tetragonal (P42/nmc) Hf0.5Zr0.5O2 with Sc on 9.38% of the cation sites and P on 9.38% of the cation sites, stress-free, one quasi-random Hf13Zr13Sc3P3O64 cell by r²SCAN (remark: the same calculation in r2SCAN+rVV10 missed its lab check; the tetragonal cell is distorted, and is tetragonal only on average) → energy relative to the polar Pca21 phase -139.5 meV per formula unit
transition state for the gas-phase abstraction reaction Nb(CH3)3Cl2 + Cl → Nb(CH2)(CH3)2Cl2 + HCl, doublet PES by ωB97X-D3(BJ) → C-H distance (breaking bond) 1.37 Å, C-H Mayer bond order (breaking bond) 0.42, Cl-H distance (forming bond) 1.49 Å, Cl-H Mayer bond order (forming bond) 0.56
elementary step Ru(acac)2(CO)2(ads) → Ru(CH3C(O)CHC(CH2)O)(acac)(CO)2(ads) + H(ads) on CH3-precovered Ru(0001) (5.0 CH3/nm²), 1.59 nm² cell, acac: acetylacetonate by RPBE//rev-vdW-DF2 → energy of the transition state less that on the clean surface, both relative to the gas 2.02 eV
amorphous Si3N4 with 4.3 NH2/nm² and 4.3 NH/nm², band of the Si-N stretch of NH bonded to two Si (mixed with the Si-N stretch of NH2 bonded to Si; one mode per cell) at the reacting site after the step N-H* + Hf(NMe2)4 → N-Hf(NMe2)3* + HNMe2, A_cell = 1.2 nm² by r²SCAN+rVV10 (remark: one small patch, and a learned potential made the glass; the product may have lower forms) → mean length of the stretching bonds 1.716 Å, Cartesian force constant between the bond's two atoms (along the bond) 20.1 eV/Å², share of the named motion in the band 48 %